Computed values

| crystal | space group | case | functional | result |
|---|---|---|---|---|
| Cu5Pd3Sn3 | Cm | - | PET-OMat-S (machine-learned potential) | volume 16 Å³ per atom |
| Mg4IrPtSi2 | P-6m2 | (11-20) surface, 10.5 Å film | rMS-RPBEl | calculated band gap 0.0 eV |